HISS gives an N dangling bond (backed by two Si) with O in place of the N near the interface of Si3N4 on Si(001) (0.4 Å into the amorphous Si3N4 from interface 1) (remark: one site in one model; the defect moves or rebonds away from this site; not checked against measurements) a passivation reaction energy (negative = exothermic) with O2 and N2 molecules as reservoirs, EF at mid-gap of Si of -3.74 eV. r2SCAN predicts that O substituted for the threefold N of a dangling bond backed by two Ga and one Al, near the interface of Si3N4 with the polar faces of Al0.25Ga0.75N (N-face Al0.25Ga0.75N(000-1)/Si3N4, interface no. 2, 1.1 Å on the Al0.25Ga0.75N side) (remark: one site in one model; not checked against measurements) has a passivation reaction energy (negative if exothermic) exchanging atoms with O2 molecules and N2 molecules at a Fermi level at mid-gap of Al0.25Ga0.75N of -4.19 eV.